Calculated properties

DFT-LDA gives polar Pca2₁ HfO2 containing Be on 3.12% of cation sites together with compensating O-site vacancies on 1.56% of O sites (cell relaxed to zero stress, single Hf31BeO63 SQS, lowest-energy polarization inversion path found with no imposed uniformity, 32 f.u.) (remark: not checked against measurements) a polarisation switching barrier of 40.4 meV per formula unit.
r2SCAN molecular dynamics gives one impact of a neutral 25 eV Ar atom on clean (100) surface of silicon with buckled dimers in a p(2×2) arrangement (incident along the normal, on a line that passes 1.79 Å from Si at the top and 0.84 Å from Si 1.4 Å below the top, slab at 0 K, at the moment of the greatest force on the projectile) (remark: one trajectory, not a mean) a force acting on the projectile of 17.8 eV/Å, a separation between the projectile and its nearest Si neighbour of 1.75 angstrom, a projectile depth coordinate measured from the host's highest atom (positive into the solid) of 0.26 angstrom and a kinetic energy (KE) of the impinging particle of 12.90 eV.
transition-state theory on r2SCAN+rVV10 gives iodoethane adsorbed on bare ruthenium(0001) (lateral cell area: 1.01 nm²) an Ea(molecular desorption, 250 °C) in the Arrhenius rate law of 1.54 eV, a log10(ν_des / s⁻¹) for desorption of the intact molecule at 250 °C of 16.3, a log10 of the rate coefficient for molecular desorption in s⁻¹ at 150 °C of -2.1, a log10 of the rate coefficient for molecular desorption in s⁻¹ at 250 °C of 1.5, a log10 of the rate coefficient for molecular desorption in s⁻¹ at 350 °C of 3.8 and a log10 of the rate coefficient for molecular desorption in s⁻¹ at 450 °C of 5.5.
r2SCAN+rVV10//rev-vdW-DF2 gives SiI4 adsorbed on Si-terminated C54-TiSi2(111) (remark: the same calculation in rev-vdW-DF2 missed its lab check) an adsorption energy ΔE_ads (exothermic negative) of -0.73 eV and a formation energy referenced to gas-phase HI, SiH4 and H2 of -3.49 eV.
HSE06 on r2SCAN geometries gives an O atom (bonded to 2 In and 1 Zn; 3.11 Å from the defect) at interstitial H (charge -1; as a hydroxyl; nearest metals Ga at 2.4 Å, Zn at 2.7 Å, Ga at 2.8 Å, Zn at 2.8 Å and Zn at 3.0 Å) in non-crystalline In–Ga–Zn oxide with [In]:[Ga]:[Zn] = 3:1:1 (remark: such values missed their lab check; a learned potential made the glass; it may ionize in a larger cell; metals trap two of the electrons, and in HSE06 such forms are almost never as stable as charge +1; includes a lasting rearrangement of the glass) a nuclear quadrupole coupling constant C_Q of ¹⁷O of 4.98 MHz.
DFT (r2SCAN) predicts that an O atom (bonded to 3 Ga; 1.80 Å from the defect) at an O vacancy holding two H (charge +2; as one H on metal and a hydroxyl; the missing O was bonded to 3 Ga; nearest metals Ga at 1.8 Å, Ga at 1.8 Å, Ga at 2.6 Å, Ga at 3.1 Å and Ga at 3.5 Å) in am-Ga2O3 (remark: not checked against measurements; a learned potential made the glass; without the cell's charged background, about 0.2 eV higher per unit of positive charge; with the core hole its sign may differ) has an initial-state O 1s core-level binding energy shift relative to the O average in the defect-free film of 0.31 eV and an O 1s binding energy shift in the initial-state approximation, relative to the same atom without the defect of 0.44 eV.
harmonic transition-state theory on r2SCAN+rVV10//rev-vdW-DF2 predicts that the reaction acac* → CH3C(CH)O* + CH3CO* on Si-terminated CoSi2(111) (acac: acetylacetonate) (remark: the same calculation in rev-vdW-DF2 missed its lab check on barriers) has a log10(k1/s⁻¹), forward step, T = 200 °C of 5.4, a log10(k1/s⁻¹), forward step, T = 300 °C of 6.5, a log10(k1/s⁻¹), forward step, T = 400 °C of 7.2 and a log10 of the reverse rate constant in s⁻¹ at 300 °C, per site at unit coverages of 1.1.
r2SCAN+rVV10 gives the reaction Si-C + H2O → Si-OH + H-C of one molecule with one Si-C bond in a-SiBCN (8 at.% H, Si28B24N54C8H10 supercell) (product state for one representative 1.81 Å Si–C bond, attacked Si initially coordinated by 2 N and 2 C, leaving C by 2 B and 2 Si at 81°, 104° and 132° to that bond) (remark: the glass is a bond-switching model; other bonds change too; the attacked bond doesn't fully break) a r(Si_attacked–C_leaving) of 2.02 angstrom, a distance between the attacked Si and the O of the molecule of 1.78 angstrom, a d(O_molecule–H_transferred) of 2.00 angstrom and a separation between the departing carbon and the hydrogen being transferred of 1.10 angstrom.